First-principles data

According to r2SCAN+D3(BJ), ZrTiVN₄ [Cmc2₁] (remark: doubtful: the cell and its end members may not have kept one structure) has an energy of mixing from ZrTi2N4 and ZrV2N4 in the Cmcm structure of -11.67 meV/atom.